Q: What does r2SCAN give for near-interface Zn_Hf in an a-HfO$_2$/a-InGa$_3$Zn$_2$O$_8$ stack (0.9 Å into the amorphous HfO2 from interface 2, at a site bonded to 6 O) (remark: one site in one model; shallow levels aren't counted)?
A: The preferred charge state for a Fermi level at the valence band top of amorphous InGa$_3$Zn$_2$O$_8$ is 0.00 e and the thermodynamically stable charge state for E$_F$ at the a-InGa$_3$Zn$_2$O$_8$ CBM is -2 e.